Calculated properties

Crystal & Symmetry & Theory & CBM effective mass [m₀] \\
\hline
Al₅As₃Sb₂ & R3m & HISS & 0.32 \\